First-principles data

bare W(110), reaction [CH2O]* + Hf(MeCp)2Me(OMe) → Me* + [CH2O]Hf(MeCp)2(OMe)* (Hf(MeCp)2Me(OMe) = methoxo(methyl)bis(methylcyclopentadienyl)hafnium) at a full inhibitor layer of trimethoxy(propyl)silane (bound by Si(nPr)(OMe)3 → SiC5H13O2* + CH2O* + ½ H2; 2.0 per nm²), 1.48 nm² cell
functional: optB88-vdW//r²SCAN+rVV10
remark: not checked against measurements; from a constrained structure, not a true saddle
transition-state energy relative to the separated reactants: 0.75 eV
transition-state energy relative to the adsorbed state: 2.13 eV

α-aluminum fluoride, point defect C_i, in the growth that favours it most, with chemical potentials relative to the elements of 0 eV for C
functional: r²SCAN with HSE06 band edges
remark: a lower state may be missing; not checked against measurements
formation energy E_f of the defect with charge +1 for a Fermi level at the top of the valence band: 2.52 eV
formation energy E_f of the defect with charge 0 for a Fermi level at the top of the valence band: 6.96 eV
formation energy E_f of the defect with charge -1 for a Fermi level at the top of the valence band: 14.26 eV
formation energy E_f of the defect with charge -2 for a Fermi level at the top of the valence band: 24.42 eV
energy of defect formation with the Fermi level at the gap centre: 6.96 eV

amorphous 1:1:2 indium-gallium-zinc oxide, defect-free
functional: r²SCAN ΔSCF
remark: such values missed their lab check; a learned potential made the glass
change in the mean binding-energy difference O 1s less In 3d (relative to crystalline In2O3, highest of 6 quenched samples): 0.22 eV
between-sample variability (1 s.d.) of the shift in the mean O 1s binding energy referenced to In 3d, for 6 quenched samples: 0.04 eV
change in the mean binding-energy difference O 1s less Zn 2p (relative to crystalline ZnO, mean over 6 quenched samples): -0.35 eV
change in the mean binding-energy difference O 1s less Zn 2p (relative to crystalline ZnO, lowest of 6 quenched samples): -0.39 eV
change in the mean binding-energy difference O 1s less Zn 2p (relative to crystalline ZnO, highest of 6 quenched samples): -0.32 eV
between-sample variability (1 s.d.) of the shift in the mean O 1s binding energy referenced to Zn 2p, for 6 quenched samples: 0.03 eV

In-doped monoclinic HfO2 (P21/c) with In on 6.25% of cation sites and charge-compensating vacancies on 1.56% of O sites, clamped to the polar phase's (111) plane at +2% biaxial strain, in its own lowest orientation, one quasi-random Hf30In2O63 cell
functional: r²SCAN+rVV10
ECN(In): 6.0
average bond length lav of In: 2.167 Å
ECN(Hf): 6.6
average bond length lav of Hf: 2.121 Å
ECN(O): 3.4
average bond length lav of O: 2.121 Å

an O vacancy near the interface of amorphous Al2O3 on amorphous InGaZn4O7, 0.1 Å into the amorphous Al2O3 from interface 1, total charge +1, reaction: H in the O vacancy → the vacancy + H on a nearby anion
functional: HISS + transition-state theory with a kT/h prefactor
remark: one path at one site in one model; not checked against measurements
log10 kf (kf in s⁻¹, ZPE-corrected) at 125 °C: -8.8
log10 kf (kf in s⁻¹, ZPE-corrected) at 400 °C: 0.3
base-10 logarithm of the reverse rate constant (s⁻¹) including zero-point energy at 125 °C: 1.6
base-10 logarithm of the reverse rate constant (s⁻¹) including zero-point energy at 400 °C: 6.4

amorphous Ta2O5 surface with an OH density of 4.7 nm⁻², reaction AcOH* → AcOH at a full inhibitor layer of acetic acid (bound by AcOH + OH* → C2H3O2* + H2O; 3.9 per nm²), 1.27 nm² cell
functional: r²SCAN+rVV10
remark: this method missed its lab check on layers' densities and losses; an unconfirmed saddle; one patch of a glass that a learned potential made; the saddle may be that of another motion; the slab has a lower form
reaction barrier: 0.99 eV

excess chlorine atom in a-MoN, in one cell, at the highest saddle of the easiest endless path, with nearby atoms Mo 2.24, Mo 2.32, Mo 2.41, Mo 2.43, N 2.44, N 2.47, N 2.56 Å away, without zero-point energy
functional: RPBE on rescaled r²SCAN geometries
remark: not checked against measurements; a site's energy may be too low, if the glass itself settled; a most stable site has a host atom moved to another place, and a lower one may have been missed; for H in metallic glasses such barriers are mostly above the measured ones; a learned potential made the glass
diffusion energy barrier: 4.12 eV

clean Si(001)-2×1, reaction SnH4(g) → SnH3* + H* (dissociative adsorption) at neighbouring atoms of two dimers in one row (bare Ge and bare Ge), 2.36 nm² cell
functional: rev-vdW-DF2//r²SCAN+rVV10
remark: not checked against measurements; a state with two lone dangling bonds may have a lower, spin-polarized form
product energy referenced to the separated reactants: -1.40 eV

hydroxylated α-Al2O3(0001) termination with 15.3 μ-OH/nm², C atom (in C2H6AlO; bonded to 3 H and C) of the adsorbed product of the step O-AlEt2* + H2O → O-AlEt(OH)* + C2H6 (earlier: AlEt3 monomer binds at O-H and loses Et as C2H6), coverage 0.73 per nm²
functional: PBEsol ΔSCF on r²SCAN+rVV10 geometries
remark: not checked against measurements; the product may have lower forms
C 1s core-level shift (CLS) referenced to the C atom with 3 H and one C as neighbors in an isolated triethylaluminum (TEA) molecule: -1.43 eV

intermediate in the aqueous cleavage of the Si-O bond of Si(NH2)2(OH)-OSiH3 (a cluster model of silicon oxynitride) by F⁻, 3 further explicit waters, etchant at 1 mol/L, associative path; at this point: adduct
functional: B3LYP-D4/C-PCM
Si-O bond distance (bond to the leaving group): 1.779 Å
Si–F distance to the incoming group: 1.764 Å
bond angle between the newly attached and departing groups: 179 °

the gas-phase dissociative ionization e⁻ + IrOCl → IrCl + O⁺ + 2 e⁻
functional: B2GP-PLYP-D3(BJ)//ωB97X-D3(BJ)
remark: not checked against measurements
thermodynamic threshold energy at 0 K: 19.24 eV

bimolecular gas-phase addition step H2 + MoOCl3 → MoH(OH)Cl3
functional: transition-state theory with Eckart tunneling on CCSD(T)//ωB97X-D3(BJ)
remark: not checked against measurements; may be far slower at low pressure; its basis overbinds saddles with such heavy atoms, so the barrier is probably too low
decadic logarithm of the reaction rate constant in cm³ per molecule per second at 100 °C in the high-pressure limit: -35.8
decadic logarithm of the reaction rate constant in cm³ per molecule per second at 200 °C in the high-pressure limit: -31.0
decadic logarithm of the reaction rate constant in cm³ per molecule per second at 300 °C in the high-pressure limit: -27.9
decadic logarithm of the reaction rate constant in cm³ per molecule per second at 400 °C in the high-pressure limit: -25.6